Computed values

Co substituting for Cu at the Al-terminated θ-CuAl2(001)/bilayer graphene coincidence interface, one solute atom per 1.08 nm², matched at 3:20 surface cells, rotated by 15°, graphene strained by 3.5% and -0.4% by RPBE+D4 (remark: not checked against measurements; an idealized interface, with no sites tried inside the graphene; its dispersion energy is unsure; its electronic state is unsure) -> ΔE_seg for the lowest-energy segregation site, bulk CuAl2 substitutional reference (negative = attractive) -0.12 eV